Simulation summary

A Mo interstitial defect in 3C-silicon carbide was studied in hybrid DFT (HSE06) (remark: a lower state may be missing; this method missed its lab check on levels), where its luminescence band width at 300 K for capture of an electron by the defect with charge +2 equals 0.54 eV.
A Na interstitial defect in h-boron nitride was studied in hybrid DFT (HSE06) (remark: a lower state may be missing; this method missed its lab check on levels), where its photoluminescence linewidth at 300 K for recombination of a valence-band hole with the defect in charge state 0 equals 0.67 eV.
A Co interstitial defect in zinc blende cadmium sulfide (space group F-43m) was studied in hybrid DFT (HSE06) (remark: a lower state may be missing; this method missed its lab check on levels), where its photoluminescence linewidth at 300 K for recombination of a valence-band hole with the defect in charge state +1 equals 0.42 eV.
Within DD-RSH-CAM, an Ir-on-In substitution in cubic indium phosphide (space group F-43m) is found to have a photoluminescence linewidth at 300 K for recombination of a valence-band hole with the defect in charge state 0 of 0.29 eV.